DFT results

optB88-vdW//r2SCAN+rVV10 predicts that the reaction Ru(dmbd)(CO)3 → Ru(dmbd)(CO)2* + CO (Ru(dmbd)(CO)3 = tricarbonyl(2,3-dimethylbutadiene)ruthenium) at a full inhibitor layer of trimethoxy(propyl)silane (bound by Si(nPr)(OMe)3 + H* → SiC5H13O2* + CH4O; 2.8 per nm²), less one molecule per cell, on amorphous SiO$_{2}$ film surface with an areal OH density of 4.1/nm² (in-plane cell area 1.45 nm²) (remark: not checked against measurements; a spectator ligand has slipped on or left its metal; one patch of a glass that a learned potential made; the separated products may be too high; the slab has a lower form) has a reaction energy (from the separated reactants to the separated products) of 1.60 eV.

RPBE//rev-vdW-DF2 gives HCO* → CO* + H* on the N-terminated ε-TaN(10$\bar{1}$1) surface (remark: not checked against measurements) a reaction energy (each species adsorbed separately) of 0.52 eV.

r2SCAN+rVV10 predicts that the reaction Si-N + H2S → Si-SH + H-N of one molecule with one Si-N bond in Si$_{3}$N$_{4}$ in the amorphous state (attack on the Si of an SiN4 unit at one 1.82 Å bond chosen for a low saddle point, leaving N shared by 3 Si at 90° and 134° to that bond) (remark: this method missed its lab check on reaction energies; a learned potential made the glass; other bonds change too) has a reaction energy (from the free gas and the empty glass, negative if favourable) of 1.31 eV.

rev-vdW-DF2 predicts that CH$_{3}$CH(a) → CH$_{3}$C(a) + H(a) on the Cu(111) facet (remark: not checked against measurements) has a reaction energy (each species adsorbed separately) of 0.17 eV.

RPBE//rev-vdW-DF2 gives the reaction TiCl4* → TiCl3* + Cl* on N/Ti-terminated TiN(100) (remark: this method puts whole depositions too far uphill) a reaction energy (each species adsorbed separately) of 0.67 eV.

rev-vdW-DF2 predicts that N$_{2}$O(a) → NO(a) + N(a) on the Rh(111) facet (remark: not checked against measurements) has a reaction energy (each species adsorbed separately) of -1.91 eV.

RPBE//rev-vdW-DF2 predicts that the reaction AlH(Cp)* → Al(Cp)* + H* on Al/Sc-terminated Al3Sc(111) (remark: this method puts whole depositions too far uphill) has a reaction energy (each species adsorbed separately) of -0.23 eV.

HSE06-D3(BJ)//r2SCAN+rVV10 gives the reaction O-H* + Hf(NMe2)4 → O-Hf(NMe2)3* + HNMe2 (Hf(NMe2)4 = tetrakis(dimethylamido)hafnium) at a full inhibitor layer of aniline (bound by aniline + OH* → C6H6N* + H2O; 4.2 per nm²), less one molecule per cell, on amorphous HfO$_{2}$ film surface with an areal OH density of 6.7/nm² (in-plane cell area 1.19 nm²) (remark: not checked against measurements; a surface atom is drawn up, over an unknown barrier; one patch of a glass that a learned potential made) a reaction energy (from the separated reactants to the adsorbed products) of -0.66 eV and a reaction energy (from the separated reactants to the separated products) of -0.18 eV.